First-principles data

Calculations on gallium-site mercury (site 3 of 5) in In3Ga5TeSe7 (P3m1, No. 156) (1 in every 15 substituted) with SevenNet-0+D3(BJ) (machine-learned potential) yield a ΔE_sub of 0.77 eV.